Calculated properties

| compound | case | theory | remark | zirconium-91 principal hyperfine coupling (smallest in magnitude) [MHz] | ⁹¹Zr principal hyperfine coupling constant of intermediate magnitude [MHz] | A(⁹¹Zr) principal value (largest in magnitude) [MHz] |
|---|---|---|---|---|---|---|
| monoclinic zirconia | Hf(Zr)–Ga(Zr) complex, charge 0, spin 1/2, about C1 symmetry, nucleus: Zr with 7 O at 2.05 to 2.29 Å, 2.29 Å from the atom with the most spin | HSE06 | a lower, rearranged state exists; the isotropic part is numerically unsure by about 3 MHz; the isotropic part lacks core polarization | 8.11 | 8.73 | 10.2 |